DFT results

formula & space group & functional & calculated E_gap [eV] \\
\hline
ordered Hf0.25Ti0.75O2 & R-3m & r²SCAN & 1.75 \\